Calculated properties

According to r2SCAN+rVV10 with the gap of HSE06, with independent particles, Al4Se3S (P63mc) has a largest principal refractive index at 1550 nm of 2.52.

At the r2SCAN+U+rVV10 level, monoclinic Cs4Fe2O5 (C2/c) shows a modulus of elasticity in shear of 15 GPa and an elastic modulus (E) of 40 GPa.

At the r2SCANh level, alpha-zinc metaphosphate (C2/c) (remark: without LO-TO splitting) shows a highest-frequency Γ mode without LO–TO splitting of 1278 cm⁻¹.

According to HSE06, with r2SCAN's spin-orbit correction, orthorhombic BaTeS3 (Pnma) has a calculated absorber energy bandgap (E_g) in the photodiode of 2.64 eV.

According to hybrid DFT (HSE06), rhombohedral Sr6YGa(BO3)6 (R-3) (temperature: 300) has a c-axis lattice thermal conductivity at 300 K from the Boltzmann transport equation with HSE06 of 1.87 W/m-K.

According to isotropic Eliashberg theory in r2SCAN, Nd2Zn2Ga3 (Cmcm) has a superconducting transition temperature from isotropic Eliashberg theory of 0.1 K.

At the full matrix elements in PBEsol, on HSE06's bands level, rhombohedral Rb3Au3As2 (R-3m) shows a hole mobility μ_h (full matrix elements) of 8 cm²/Vs.

According to r2SCAN+U, ZnNi9O10 (P-1) has a modulus of elasticity in shear of 104 GPa and an elastic modulus (E) of 267 GPa.

According to r2SCAN+rVV10, Cu2InAlS4 (I-4) has a ρ_calc of 4.22 g/cm3, an energy relative to competing phases of 4 meV per atom and an atomisation energy per atom of 4.17 eV per atom.

At the DFT (r2SCAN) level, the (151) surface of TiNb4In (Cmmm) shows a γ_surf of 2.14 J/m2.

At the Boltzmann equation in r2SCAN, with Sr's mass set to 164.5 level, tetragonal Sr5Ag2O8 (I4/mmm) (temperature: 300, mass of: Sr, mass: 164.5) shows a wave-like tunneling fraction of the lattice thermal conductivity at 300 K from the Boltzmann transport equation in r2SCAN with the mass of one element altered of 8.50 %, a relative weight of four-phonon processes in the scattering of heat-conducting phonons at 300 K after changing the mass of one atomic species (r2SCAN Boltzmann transport) of 10.2 %, a phonon mean free path at 50% cumulative lattice thermal conductivity at 300 K (BTE, r2SCAN, one element's mass changed) of 14.5 nm, a lattice thermal conductivity along the a axis at 300 K from the Boltzmann transport equation in r2SCAN with the atomic mass of one element changed of 3.55 W/m-K, a b-direction κ_ph at 300 K from the Peierls–Boltzmann equation at the r²SCAN level, with one element assigned a different atomic mass of 3.55 W/m-K and a lattice thermal conductivity along the c axis at 300 K (BTE, r2SCAN, one element's mass modified) of 4.71 W/m-K.

According to DFT (r2SCAN), orthorhombic Tc4FeAl5 (Pmmm) has a formation energy per atom of -0.29 eV per atom.

According to DFT (r2SCAN), orthorhombic cadmium orthosilicate (Imma) has a lattice contribution to the thermal conductivity along a at 300 K (Boltzmann transport, r2SCAN functional) of 4.83 W/m-K, a component of the lattice thermal conductivity tensor along b at 300 K (DFT-r2SCAN, BTE) of 3.93 W/m-K, a κ_L along c at 300 K (r2SCAN-BTE) of 3.20 W/m-K, a phonon mean free path at which the normalized cumulative κ_L reaches 0.5 (BTE with r2SCAN, T = 300 K) of 34.8 nm, a mean κ_lat at 300 K with no phonon–isotope scattering (r2SCAN phonon BTE) of 4.02 W/m-K and a τ_4ph⁻¹/τ_tot⁻¹ for heat-carrying modes (r2SCAN-BTE, T = 300 K) of 8.6 %.

According to r2SCAN+rVV10, orthorhombic CdAlSbSe (Pmn21) has a modulus of elasticity in shear of 22 GPa and an elastic modulus (E) of 59 GPa.

At the DFT (r2SCAN) level, monoclinic ordered GeTe0.75S0.25 (P2/c) shows a ρ_calc of 5.52 g/cm3, an energy relative to competing phases of 94 meV per atom and an atomisation energy per atom of 3.19 eV per atom.

At the DFT (r2SCAN) level, cubic Ru3SnC (Pm-3m) shows a modulus of elasticity in shear of 146 GPa and an elastic modulus (E) of 370 GPa.

According to r2SCAN+rVV10, monoclinic Sr5As2P6 (C2/m) has a calculated bandgap energy of 1.14 eV.

At the DFT (r2SCAN) level, the trigonal dititanium carbide (10-17) surface (R-3m) shows a work function of 3.60 eV.

At the DFT (r2SCAN) level, orthorhombic Mo3NiB3 (Cmcm) shows a modulus of elasticity in shear of 202 GPa and an elastic modulus (E) of 501 GPa.

At the DFT (r2SCAN) level, the orthorhombic HfMoN2 (012) surface (Pnma) shows a work function of 3.22 eV.

According to DFT (r2SCAN), tetragonal AgCuZnSnTe4 (I-4) has a modulus of elasticity in shear of 19 GPa and an elastic modulus (E) of 51 GPa.

At the G0W0@r2SCAN, with spin-orbit coupling where it matters, averaged at 300 K, over all directions level, RbTiTaO5 (Pnma) shows a ⟨m_h*⟩ (G₀W₀) of 6.14 m_e.

According to DFT (r2SCAN), trigonal Li2SnN2 (P-3m1) has a ρ_calc of 5.34 g/cm3, an energy relative to competing phases of -65 meV per atom and an atomisation energy per atom of 3.57 eV per atom.

At the DFT (r2SCAN) level, orthorhombic NbMnB3 (Cmcm) shows a formation energy per atom of -0.65 eV per atom.

At the HSE06 with spin-orbit coupling where it matters, over all directions level, In4SnSe8 (R3m) shows a m_e* of 0.09 m_e.

At the AMSET without the carriers' screening of phonons (r2SCAN's bands fitted to HSE06's, with spin-orbit coupling) level, hexagonal Ba3Sb2P (P-62m) shows a fraction of electron scattering due to polar phonons in the pure crystal at 600 K of 89 %, a best-to-worst-axis S²σ ratio at 600 K from AMSET, at the electron concentration that maximizes the best-axis S²σ of 211.8, a maximum n-type power factor along the best axis at 600 K (AMSET) of 52.7 μW/(cm K²), an electrical conductivity at an electron concentration of 10¹⁹ cm⁻³ and 600 K (AMSET) of 67 S/cm and a μ_n from AMSET at 600 K and 10¹⁹ electrons/cm³ of 42 cm²/Vs.

According to r2SCAN+rVV10, tetragonal ordered BeTe0.6Se0.4 (I-4m2) has a bulk modulus K of 68 GPa.

At the r2SCAN+U level, tetragonal PTO shows a Γ_4ph/Γ_total of heat-carrying phonons at 300 K (r2SCAN+U, BTE) of 15.3 %.

At the DFT (r2SCAN) level, orthorhombic Zr3TlO (Cmcm) shows a net magnetic moment μ of 0.00 μB per atom.

At the DFT (r2SCAN) level, huntite-type gadolinium chromium borate shows a maximum magnetic moment on an individual atom of 6.90 Bohr magnetons, a magnetisation μ_0M of 0.96 T and an energy change from FM to the most stable non-FM ordering of 1 meV per magnetic atom.

At the DFT (r2SCAN) level, alpha-cesium monoantimonide (P212121) shows a calculated Kane energy at the minimum direct band gap of 0.00 eV.

According to rev-vdW-DF2, trigonal La2AsI2 (P-3m1) has a volume of 36.1 Å3/atom.